Simulation summary

MACE-MPA-0 (machine-learned potential) run on ScAl3C3 [P63/mmc], neutral H interstitial, 56-atom cell, from the pure elements finished: energy of formation = 0.47 eV